Simulation summary

RbRuBrCl6 (P1); r2SCAN+rVV10; calculated least direct gap 0.45 eV
Hf2ZnN (Cmcm); r2SCAN; calculated band gap 0.00 eV